Simulation summary

OFR2 gives Mo2Ru3Ni (P3m1) (+0.75% shear strain between [11-20] and [1-100]) a density of states within about 0.2 eV of the Fermi level of 1.063 states/eV per atom.

rVV10 gives trigonal Hf1 Te6 Ti2 (P-31m, trigonal) (-3% biaxial strain in the (0001) plane, other dimensions held) a density of states within about 0.2 eV of the Fermi level of 0.499 states/eV per atom and a mean in-plane stress, positive in tension of -3.191 GPa.